Computed values

| Compound | Symmetry | System | experimental value | Functional | Remark | Result |
|---|---|---|---|---|---|---|
| NaCa2Ta3O10 | P4/mmm | - | - | GGA-PBE | doubtful | harmonic average of the effective mass of holes over crystal directions 2.250 m₀ |
| Al2 Ga4 P5 Sb1 | No. 6 | - | - | GGA-PBEsol | - | harmonic average of the effective mass of holes over crystal directions 0.263 m₀; shear modulus (VRH average) 45.17 GPa; modulus of elasticity (Hill average) 113.3 GPa |
| Mo2 S3 Se1 | No. 11 | +0.5% [010] uniaxial strain | - | optB88-vdW | - | harmonic average of the effective mass of holes over crystal directions 0.760 m₀ |
| Br2 F2 Ti1 | No. 65 | - | - | PBE+D3(BJ) | - | harmonic average of the effective mass of holes over crystal directions 1.091 m₀ |
| lonsdaleite (C) | P63/mmc | - | C (diamond, Fd-3m): hole mass 0.75 m_e (300 K, density-of-states) | GFN1-xTB (tight binding) | - | harmonic average of the effective mass of holes over crystal directions 0.549 m₀ |
| In2Ge2O7 | Fd-3m | - | - | GGA-PBEsol | - | harmonic average of the effective mass of holes over crystal directions 1.813 m₀ |
| Ge1 O6 Si2 | No. 21 | - | - | LAK | doubtful | harmonic average of the effective mass of holes over crystal directions 2.857 m₀ |
| Ta2O5 (tantalum oxide) | No. 8 | - | - | GGA-PBEsol | - | harmonic average of the effective mass of holes over crystal directions 2.103 m₀ |
| AgAuO (silver gold oxide) | No. 67 | - | - | r2SCAN+D4 | - | harmonic average of the effective mass of holes over crystal directions 0.364 m₀ |
| In2GaAl2P5 | Cm | - | - | GGA-PBEsol | - | harmonic average of the effective mass of holes over crystal directions 0.246 m₀ |
| YGaAl2N4 (yttrium gallium aluminum nitride) | No. 111 | - | - | r2SCAN meta-GGA | - | harmonic average of the effective mass of holes over crystal directions 1.545 m₀ |
| InGaZnO4 (indium gallium zinc oxide) | No. 160 | -0.5% [0001] uniaxial strain | - | GGA-PBEsol | doubtful | harmonic average of the effective mass of holes over crystal directions 1.015 m₀ |
| Zn2SnO4 (zinc tin oxide) | No. 55 | +1% (001) biaxial strain | - | LAK | doubtful | harmonic average of the effective mass of holes over crystal directions 2.311 m₀ |
| NaAgCl2 (sodium silver chloride) | No. 164 | - | - | GGA-PBEsol | - | harmonic average of the effective mass of holes over crystal directions 1.310 m₀; relative energy vs. P3m1 ordering -2.385 meV per atom |
| HfTiO4 (hafnium titanium oxide) | No. 166 | at p = 10 GPa | - | GGA-PBEsol | - | harmonic average of the effective mass of holes over crystal directions 0.629 m₀ |
| SnWO5 (tin tungsten oxide) | No. 6 | - | - | GGA-PBE | - | harmonic average of the effective mass of holes over crystal directions 2.038 m₀ |
| Sn3S2Se4 | R3 | - | - | LDA (VWN) | - | harmonic average of the effective mass of holes over crystal directions 0.604 m₀ |
| B2 N1 P1 | No. 12 | - | - | r2SCAN meta-GGA | - | harmonic average of the effective mass of holes over crystal directions 0.610 m₀ |
| WMoS3Se | - | sheet, +0.8% uniaxial strain in its plane, at right angles to a shortest lattice vector | - | GLLB-SC | doubtful | harmonic average of the effective mass of holes over crystal directions 2.295 m₀ |
| La2PbGeO6 | I4/m | - | - | GGA-PBE | - | harmonic average of the effective mass of holes over crystal directions 0.994 m₀ |
| WMoS4 (tungsten molybdenum sulfide) | No. 51 | at p = 4 GPa | - | optB88-vdW | - | harmonic average of the effective mass of holes over crystal directions 0.573 m₀ |
| Li8SiGeO8 | Amm2 | +1% uniaxial strain along [010] | - | GGA-PBE | - | harmonic average of the effective mass of holes over crystal directions 2.832 m₀; elastic strain energy 0.331 meV per atom; uniaxial normal stress (compression negative) 1.407 GPa |
| As1 Ga3 P2 | No. 9 | - | - | GLLB-SC | - | harmonic average of the effective mass of holes over crystal directions 0.207 m₀ |
| Cd3ZnTe4 (cadmium zinc telluride) | No. 8 | +3% (001) biaxial strain | - | r2SCAN meta-GGA | - | harmonic average of the effective mass of holes over crystal directions 0.274 m₀; average in-plane stress (tensile positive) 1.650 GPa |